Computed values

At the HSE06 level, beta-Ba(OH)₂ shows a calculated lowest direct bandgap of 6.44 eV. According to r2SCAN, a (0 0 1) slab of Sr₂RhO₄ (#142) has a specific surface energy of 0.67 J/m². At the r2SCAN+U level, CrZrSbO₆ (#102) shows a magnetic moment of 0.00 μB per atom. At the HSE06 level, Ge₅Te₆ (#163) shows a calculated bandgap energy of 0.23 eV. According to the Bethe-Salpeter equation (on r2SCAN's bands), bixbyite In2O3 (Ia-3) has a Bethe-Salpeter binding energy E_b of the first singlet exciton of 0.169 eV and an E(first non-dark singlet) − E(S_1) of 169 meV. According to r2SCAN, for the best-conducting or the mean polarisation, Sc₃Sb₂Se (#12) (remark: above a zero of ε1 at 0.92 eV that is too damped to count) has a lowest plasmon energy (best-conducting or mean polarization) of 16.33 eV. At the r2SCAN level, Hg₂BeTe₃ (#44) shows a cell volume per atom of 30.6 Å3/atom. According to r2SCAN, garnet-type Sr₃Y₂Ge₃O₁₂ has a formation energy from the elements of -2.90 eV atom⁻¹. At the HSE06 level, LiCdBO₃ (#2) shows a calculated lowest direct bandgap of 4.23 eV. At the r2SCAN level, MnSn2O6 (Pbcn) shows a ρ of 6.58 g/cm³, an energy above the lowest-energy combination of other phases of 45 meV/atom and a cohesion energy of 4.82 eV atom⁻¹. According to r2SCAN, a (10-12) slab of Pd₂SnSe₃ (#164) has a specific surface energy of 0.39 J/m². At the r2SCAN+U level, Cu₃MgV₄O₁₄ (#1) shows a bulk modulus B_0 of 76 GPa.